rev-vdW-DF2 gives the (100) surface of CoNiCu in P4/nmm (4.9 Å film) a magnetic moment of 0.8 μB per atom.
r2SCAN predicts that the (001) surface of Cr$_2$Hf$_2$C$_3$ in No. 12 (t$_{film}$ = 4.8 Å) has a magnetic moment of 1.0 μB per atom.
mBEEF gives the (110) surface of TiNb2Mn3 in P4/mmm (8.5 Å film) (remark: doubtful) a magnetic moment of 0.5 μB per atom.
rVV10 gives a nanosheet of MnCoO$_4$ in No. 12 (layer count 1) a magnetic moment of 0.6 μB per atom.